First-principles data

Compound  Symmetry  Case  Functional  Remark  Result
Al5Ni  C2/m  (100) face, 13.3 Å film  DFT-r2SCAN  -  calculated band gap 0.00 eV
Al5Ga2PAs6  Cm  -  DFT-PBE  -  volume 23.2 Å³/atom
orthorhombic ZnSiN2  Pna21  (100) face, 13.2 Å film  DFT-PBE  -  surface energy per unit area 1.84 J m-2
Ag  -  (001)-oriented film, about 10 Å thick, with Fe for the outermost Ag  DFT-PBE  -  average nearest-neighbour interatomic distance 2.780 Å; thickness between the outermost atoms 7.754 Å; separation between a replacement atom and the closest atom in the rest of the thin film 2.743 Å
Al2GaAsSb2  P1  neutral interstitial Al, 24-atom cell, from the pure elements  DFT-PBE  doubtful  defect formation energy 1.64 eV
Pt2GeSi  Pmma  -  DFT (LDA)  -  electronic density of states near the Fermi level (within about 0.4 eV) 0.188 states/eV per atom
Al4CuRu  P4/mmm  neutral C at an interstitial site, 24-atom cell  LAK  -  electronic density of states near the Fermi level (within about 0.4 eV) 0.301 states/eV per atom
MoNbS4  Cm  2D sheet, 2 layers  PBE+D3(BJ)  -  vacuum work function 6.01 eV